Simulation summary

In5Pt3Y2 [Cmc2_1], V_Y⁰, Y-rich chemical potentials / r2SCAN / defect formation enthalpy ΔHf 2.6 eV